## m-HfO2, cobalt interstitial defect, charge state -1
DFT-r2SCAN results
remark: such values missed their lab check, which had only other elements; the frozen core may make Hf's shifts 10 to 20% too large
initial-state Hf 4f core-level binding energy shift relative to pristine bulk for an atom 2.6 Å from the defect center (3rd highest value among 3 inequivalent site types at that distance): -0.62 eV
hafnium 4f initial-state chemical shift in binding energy, referenced to the perfect lattice, for the atom with the 2nd highest value among 3 distinct kinds lying 2.6 Å from the centre of the defect: -0.41 eV
initial-state ΔEB(Hf 4f), defective minus perfect crystal, for a single atom 2.6 Å from the defect centre (highest signed value of 3 site types there): -0.35 eV
initial-state Hf 4f core-level binding-energy shift relative to the perfect crystal (single atom 2.7 Å from the defect center, lower value of the 2 inequivalent sites at that distance): -0.57 eV
initial-state Hf 4f core-level binding energy shift relative to the pristine crystal for an atom 2.7 Å from the defect center (higher value of 2 inequivalent site types at that distance): -0.50 eV
initial-state Hf 4f BE shift vs. pristine bulk (one atom, 2.9 Å from defect center): -0.07 eV

## SiO2/4H-SiC(11-20) interface with one nearby Si atom replaced by C, 2.3 Å into the 4H-SiC from interface 1, at a site bonded to 4 C, Fermi level at the VBM of 4H-SiC, against graphite and Si
HISS results
remark: one site in one model; not checked against measurements
formation energy (q = +1): 3.88 eV
formation energy (q = 0): 3.88 eV

## single NbOI2-type layer of TaOFCl placed with F at the top and Cl at the bottom, undistorted form, cell fixed to the polar phase
DFT-PBEsol results
remark: not checked against measurements; it has no polar well
relative energy vs. the polar state: 0.01 meV per 8-atom cell

## [TiCl4(OH)(H2O)]2− in water, doublet state, octahedral geometry
B3LYP-D4/C-PCM with no outer waters results
highest harmonic vibrational frequency: 3791 cm-1

## α-quartz SiO2(0001) with 9.7 F per nm², etch step (*O)SiF3 + Cl2(g) → *OCl + SiClF3(g) (Cl2 breaking the last Si-O back bond; once the site has reacted with 1 HF), 1.44 nm² cell
ωB97M-V//r²SCAN+rVV10 results
remark: r2SCAN+rVV10 missed its lab check on barriers; a lower path may exist
energy barrier from the adsorbed state: 3.33 eV
apparent activation barrier relative to the separated reactants: 3.10 eV
reverse reaction barrier with the products still adsorbed: 1.82 eV
overall barrier including desorption (largest rise from any state to a later one): 3.33 eV

## zincblende AsGa in F-43m, nitrogen interstitial defect, q = +1, point group Cs
DFT-r2SCAN results
remark: the structure may be metastable in r2SCAN
bond length r(N–Ga) at the defect centre (64-site cell, one-point Brillouin-zone sampling): 1.859 angstrom
net spin magnetic moment: 0 Bohr magnetons

## amorphous In-Ga-O with In:Ga = 2:1, O atom (neighbours Ga at 1.88 Å (which has 5 O), In at 2.07 Å (5 O), In at 2.22 Å (6 O); 3.53 Å from the defect) at an O vacancy (charge +2; the missing O was bonded to 2 In and 1 Ga; nearest metals Ga at 2.6 Å, In at 2.6 Å, In at 2.8 Å, In at 3.2 Å and In at 3.4 Å), spectrum broadened by 1 eV, photon energies calibrated using the experimental ZnO peak
r²SCAN with a full core hole results
remark: such values missed their lab check; a learned potential made the glass; includes a lasting rearrangement of the glass
O K-edge absorption onset at a cross section of 0.25 Mb: 531.51 eV
absorption-weighted mean photon energy ⟨E⟩ at the O K edge from 528 to 548 eV: 538.44 eV
E_peak (O K-edge XAS, peak 1 of 4): 533.8 eV
position of the 2nd of 4 oxygen K-edge absorption peaks: 536.7 eV
O K-edge absorption peak energy (3rd of 4 peaks): 539.0 eV
O K-edge XAS peak position (4th of 4 peaks): 546.7 eV

## monoclinic O2Zr, gallium–tantalum defect pair (Ga(Zr)–Ta(Zr)), charge -1, spin 1/2, about C1 symmetry, nucleus: Ga with 6 O at 1.92 to 2.23 Å, part of the defect, 3.71 Å from the atom with the most spin
PBEsol on HSE06 geometries results
remark: the isotropic part lacks core polarization
⁶⁹Ga isotropic hyperfine coupling: 59.3 MHz
Ga-69 dipolar hyperfine constant A_dip (A∥ = A_iso + 2A_dip): 0.57 MHz

## amorphous oxide with a metal composition of In:Ga:Zn = 2:3:1, In atom (neighbours O at 2.08, 2.08, 2.11, 2.12 and 2.25 Å; nearest metal Ga at 3.17 Å; 4.44 Å from the defect) at an O vacancy with one H 3.4 Å away (charge 0; as H on metal; the missing O was bonded to 2 In and 2 Ga; the metals nearest to the vacant site are In at 2.2 Å, In at 2.3 Å, Zn at 2.4 Å, In at 2.7 Å and Ga at 3.2 Å)
DFT-r2SCAN results
remark: a learned potential made the glass; this form is never the stable one in HSE06
atomic s spin population ρs in the PAW sphere: 0.004 electrons
p contribution to the atom's net spin in its projector augmented-wave (PAW) sphere: 0.002 electrons
local d spin magnetization in the PAW sphere: 0.001 electrons

## unmodified cobalt (0001), ordered monolayer of the carboxylic acid C19H38O2 (R-COOH → RCOO* + ½ H2, R = octadecyl), 5.44 molecules/nm², 2 per cell
rev-vdW-DF2 results
remark: this kind of calculation missed its lab check; such changes were mostly too negative
work-function modification Δϕ due to the coating: -1.58 eV

## Ge(OH)3-OSiH3 + H2O (aqueous Ge–O cleavage, SiGe oxide cluster model), 1 extra explicit H2O, pure water, associative mechanism
ωB97M-V/C-PCM//B3LYP-D4 results
remark: this method missed its lab check
Gibbs free energy of activation ΔG‡ at 25 °C for the greatest climb from the reactants or any previously reached minimum: 79.0 kJ mol⁻¹
log10 of the per-bond transition state theory rate in s⁻¹ at 25 °C in pure H2O: -1.0

## Rh(CH2CHCHCH2)Cp adsorbed on Rh(100)
detailed balance with unit sticking on rev-vdW-DF2 results
remark: this method missed its lab check on binding energies; an adsorbate's ring lies on the surface, and has nearly left its metal
log10 of the desorption rate constant in s⁻¹ at 200 °C: -25.3
log10 of the desorption rate constant in s⁻¹ at 300 °C: -17.7
log10 of the desorption rate constant in s⁻¹ at 400 °C: -12.4

## hexagonal GaN, aluminum–vacancy defect pair (Al(Ga)–V(Ga)), μ_tot(q = -1) = 2 μB, μ_tot(q = -2) = 1 μB
DFT-r2SCAN results
remark: from an extrapolated curve; such barriers missed their lab check, and real ones can be far lower
classical barrier for hole capture at charge state -2 (configuration-coordinate diagram): 1.06 eV

## ordered AlSb0.125As0.875 in F-43m, germanium replacing arsenic, ordered alloy, 24g site, CN = 4 (Al), mean bond 2.47 Å
DD-RSH-CAM results
remark: a further charge may be stable; this method missed its lab check
highest thermodynamically stable charge state: 0.00 e
minimum stable charge state: -1 e

## the gas-phase protolysis Ta(CH3O)Cl4 + CH3OH → Ta(CH3O)2Cl3 + HCl
transition-state theory with Eckart tunneling on PBE0-D3(BJ)//ωB97X-D3(BJ) results
remark: the same calculation in ωB97M-V missed its lab check on rates; overstated, as the saddle lies below the reactants
log10 of the high-pressure-limit rate constant (cm³ molecule⁻¹ s⁻¹) at 100 °C: -13.6
log10 of the high-pressure-limit rate constant (cm³ molecule⁻¹ s⁻¹) at 200 °C: -13.8
log10 of the high-pressure-limit rate constant (cm³ molecule⁻¹ s⁻¹) at 300 °C: -13.9
log10 of the high-pressure-limit rate constant (cm³ molecule⁻¹ s⁻¹) at 400 °C: -14.0

## first transition state in the aqueous cleavage of the Si-O bond of Si(OH)2-O in the ring Si(OH)2O(SiH2O)4 (a cluster model of SiO2) by HF with H3PO4, 3 further explicit waters, etchant at 1 mol/L, its parts already together, associative path; at this point: Si-F forms and H transfer
ωB97M-V/SMD//B3LYP-D4 results
WBI(Si–O_leaving): 0.68
IAO charge on the central Si atom: 1.91 e
IAO atomic charge on the departing O atom: -1.00 e
Wiberg index for the partially formed Si-F bond: 0.25